Within r²SCAN, CuPt₄Y₂Si₃ (P-4m2, tetragonal) is found to have a plasma frequency of 4.40 eV, a vF,rms of 5.49 ×10⁵ m/s, a resistivity–mean free path product (ρλ) of 14.7 ×10⁻¹⁶ Ω m², a ħω_p,min of 2.98 eV, a largest intraband plasma frequency of 4.96 eV and a resistivity–mean free path product along the best axis of 11.4 ×10⁻¹⁶ Ω m².

Within r²SCAN, Mn₈Zr₃Hf (R3m, rhombohedral) is found to have a plasma frequency of 2.04 eV, a vF,rms of 1.94 ×10⁵ m/s, a resistivity–mean free path product (ρλ) of 24.7 ×10⁻¹⁶ Ω m², a ħω_p,min of 1.84 eV, a largest intraband plasma frequency of 2.13 eV and a resistivity–mean free path product along the best axis of 23.0 ×10⁻¹⁶ Ω m².

Mg₈Y₃ (R-3m, rhombohedral) was studied in r²SCAN, where its plasma frequency equals 3.26 eV, its vF,rms equals 4.51 ×10⁵ m/s, its resistivity–mean free path product (ρλ) equals 22.2 ×10⁻¹⁶ Ω m², its ħω_p,min equals 3.22 eV, its largest intraband plasma frequency equals 3.29 eV and its resistivity–mean free path product along the best axis equals 21.5 ×10⁻¹⁶ Ω m².

LaRuPtGa2 (P4/nmm) was studied in r²SCAN, where its plasma frequency equals 3.56 eV, its vF,rms equals 3.76 ×10⁵ m/s, its resistivity–mean free path product (ρλ) equals 15.9 ×10⁻¹⁶ Ω m², its ħω_p,min equals 2.89 eV, its largest intraband plasma frequency equals 3.85 eV and its resistivity–mean free path product along the best axis equals 14.2 ×10⁻¹⁶ Ω m².

Within r²SCAN+rVV10, Bi₂In₃Ag (Cmcm, orthorhombic) is found to have a plasma frequency of 5.12 eV, a vF,rms of 8.77 ×10⁵ m/s, a resistivity–mean free path product (ρλ) of 17.7 ×10⁻¹⁶ Ω m², a ħω_p,min of 4.24 eV, a largest intraband plasma frequency of 6.33 eV and a resistivity–mean free path product along the best axis of 12.3 ×10⁻¹⁶ Ω m².

RhFe₃As₈ (P2/m, monoclinic) was studied in r²SCAN, where its plasma frequency equals 1.73 eV, its vF,rms equals 2.91 ×10⁵ m/s, its resistivity–mean free path product (ρλ) equals 56.5 ×10⁻¹⁶ Ω m², its ħω_p,min equals 0.85 eV, its largest intraband plasma frequency equals 2.42 eV and its resistivity–mean free path product along the best axis equals 35.0 ×10⁻¹⁶ Ω m².

Within r²SCAN, InZnCa₃ (Cmcm, orthorhombic) is found to have a plasma frequency of 3.60 eV, a vF,rms of 4.92 ×10⁵ m/s, a resistivity–mean free path product (ρλ) of 19.9 ×10⁻¹⁶ Ω m², a ħω_p,min of 3.55 eV, a largest intraband plasma frequency of 3.66 eV and a resistivity–mean free path product along the best axis of 19.2 ×10⁻¹⁶ Ω m².

Sr2NiRh3Sb4 (P-4m2) was studied in r²SCAN, where its plasma frequency equals 4.12 eV, its vF,rms equals 5.05 ×10⁵ m/s, its resistivity–mean free path product (ρλ) equals 15.6 ×10⁻¹⁶ Ω m², its ħω_p,min equals 2.70 eV, its largest intraband plasma frequency equals 4.67 eV and its resistivity–mean free path product along the best axis equals 12.0 ×10⁻¹⁶ Ω m².

Within r²SCAN, Co₄ZrHf₂Si₄ (Immm, orthorhombic) is found to have a plasma frequency of 2.37 eV, a vF,rms of 2.75 ×10⁵ m/s, a resistivity–mean free path product (ρλ) of 25.8 ×10⁻¹⁶ Ω m², a ħω_p,min of 1.54 eV, a largest intraband plasma frequency of 3.09 eV and a resistivity–mean free path product along the best axis of 16.1 ×10⁻¹⁶ Ω m².

V₂TaGe₆ (C222, orthorhombic) was studied in r²SCAN, where its plasma frequency equals 2.82 eV, its vF,rms equals 3.49 ×10⁵ m/s, its resistivity–mean free path product (ρλ) equals 24.9 ×10⁻¹⁶ Ω m², its ħω_p,min equals 2.66 eV, its largest intraband plasma frequency equals 3.07 eV and its resistivity–mean free path product along the best axis equals 23.9 ×10⁻¹⁶ Ω m².

Pt₄BaSi₄ (I4/m, tetragonal) was studied in r²SCAN, where its plasma frequency equals 2.49 eV, its vF,rms equals 4.38 ×10⁵ m/s, its resistivity–mean free path product (ρλ) equals 38.9 ×10⁻¹⁶ Ω m², its ħω_p,min equals 2.40 eV, its largest intraband plasma frequency equals 2.65 eV and its resistivity–mean free path product along the best axis equals 35.6 ×10⁻¹⁶ Ω m².

Within r²SCAN, Au₄AgPtPd₂ (P4/mmm, tetragonal) is found to have a plasma frequency of 6.18 eV, a vF,rms of 8.10 ×10⁵ m/s, a resistivity–mean free path product (ρλ) of 11.0 ×10⁻¹⁶ Ω m², a ħω_p,min of 5.89 eV, a largest intraband plasma frequency of 6.31 eV and a resistivity–mean free path product along the best axis of 10.5 ×10⁻¹⁶ Ω m².

Within r²SCAN, Ti3Rh2Pd2 (C2/m) is found to have a plasma frequency of 2.79 eV, a vF,rms of 2.38 ×10⁵ m/s, a resistivity–mean free path product (ρλ) of 17.0 ×10⁻¹⁶ Ω m², a ħω_p,min of 2.52 eV, a largest intraband plasma frequency of 3.13 eV and a resistivity–mean free path product along the best axis of 13.8 ×10⁻¹⁶ Ω m².

Mg3In8 (C2/m) was studied in r²SCAN, where its plasma frequency equals 7.52 eV, its vF,rms equals 11.8 ×10⁵ m/s, its resistivity–mean free path product (ρλ) equals 10.8 ×10⁻¹⁶ Ω m², its ħω_p,min equals 7.29 eV, its largest intraband plasma frequency equals 7.65 eV and its resistivity–mean free path product along the best axis equals 10.1 ×10⁻¹⁶ Ω m².

Within r²SCAN, In₃Pt₄MgSr₂ (P-4m2, tetragonal) is found to have a plasma frequency of 4.56 eV, a vF,rms of 6.52 ×10⁵ m/s, a resistivity–mean free path product (ρλ) of 15.9 ×10⁻¹⁶ Ω m², a ħω_p,min of 3.85 eV, a largest intraband plasma frequency of 4.88 eV and a resistivity–mean free path product along the best axis of 13.5 ×10⁻¹⁶ Ω m².

Pt₂Y₇S₂ (Imm2, orthorhombic) was studied in r²SCAN, where its plasma frequency equals 2.01 eV, its vF,rms equals 2.34 ×10⁵ m/s, its resistivity–mean free path product (ρλ) equals 31.1 ×10⁻¹⁶ Ω m², its ħω_p,min equals 1.03 eV, its largest intraband plasma frequency equals 3.15 eV and its resistivity–mean free path product along the best axis equals 13.4 ×10⁻¹⁶ Ω m².